crystal, space group, case, method, remark, average electron effective mass [m_e], experiment
H2ZrTeO6, R-3, pressurized to 8 GPa, PBE, -, 1.07, -
ordered Sn0.5Ge0.5S0.25Se0.75, Pm, +5.4% shear deformation between [010] and [001], LDA, doubtful, 0.22, -
antimony trisulfide, C2/m, -, PBE+D3(BJ), -, 0.23, -
ScInN2, R-3m, -, WC, -, 0.70, -
ordered Mg0.4Cd0.2Zn0.4S, Imm2, -, PBEsol, -, 0.20, -
SnPbCs2Cl6, P4/m, uniaxially strained by -3% along [110], PBE, -, 0.27, -
titanium dioxide(B), C2/m, (001)-plane biaxial strain: +2.4%, PBEsol, doubtful, 2.76, "unstrained TiO2 (anatase, I41/amd): electron mass = 1 m_e (smallest effective mass, slightly oxygen-deficient)"
Cu3ScSe3, R-3, (0001)-plane biaxial strain: +1.5%, vdW-DF-cx, -, 1.32, -
Zn5MgO6, P3m1, -, PBE, -, 0.18, -
TaBiBa2O6, R-3, (0001)-plane biaxial strain: -1%, vdW-DF2, -, 0.48, -
ordered Si0.5Ge0.5, P2_1/m, "+2% (001) biaxial strain, out-of-plane dimension fixed", PBEsol, -, 0.14, -
NbLi6AsO8, P2, uniaxially strained by +3% along [010], PBEsol, -, 1.38, -
cubic indium phosphide, F-43m, -, GLLB-SC, -, 0.08, "electron mass = 0.077 m_e (zincblende, 300 K)"
Ga7P5As2, R3m, -, PBE, -, 0.08, -
AlScYN3, Cm, -, PBEsol, -, 0.22, -
ordered Sn0.125Si0.875C, Cm, -, LAK, doubtful, 0.37, -
ordered W0.5Mo0.5SeTe, P-6m2, (0001)-plane biaxial strain: +2.4%, rev-vdW-DF2, doubtful: the gap is so narrow that the bands may be inverted, 0.66, -
TaZrBaNaO6, F-43m, -, optB88-vdW, -, 0.47, -
ordered Zr0.25Ti0.75NCl, Cmm2, -, vdW-DF-cx, -, 0.41, -
Sn2BiNaO6, P4mm, pressurized to 1.5 GPa, r²SCAN, -, 0.30, -
spinel hafnium(IV) nitride, -, -, WC, -, 0.25, -
zinc silicon nitride, R3m, -, r²SCAN, -, 0.25, -
MgZnSe2, Pmc21, -, PBE, -, 0.15, -
Rb2Te, P63/mmc, -, revPBE+D3(BJ), -, 0.24, -
ordered In0.5Al0.5Sb, Cm, (010)-plane biaxial strain: +0.75%, PBEsol, -, 0.03, -
Zr2As3NS12, Pm, -, r²SCAN, -, 0.77, -
NbBiCa2O6, Pmm2, -, rVV10, -, 2.06, -
cubic hafnium oxide, Fm-3m, -, r2SCAN+rVV10, -, 0.84, -
inverse spinel Mg2SnO4, Imma, +4.5% shear strain between [010] and [001], PBE, -, 0.30, -
Ti2LaKO6, Pmm2, using the KLaHf2O6 cell parameters, PBE, -, 1.30, -
CdSb2TiS6, R3, -, PBEsol+U, -, 0.58, -
alarsite (aluminum arsenate), -, using the AlPO4 cell parameters, rSCAN, -, 0.49, -